We ran PBE on monoclinic CsGaSTe (Cc, no. 9) (remark: doubtful: the cell and its end members may not have kept one structure) and found that its energy relative to the composition-weighted average of CsGaS₂ and CsGaTe₂ in their C2/c forms is 10.15 meV per atom.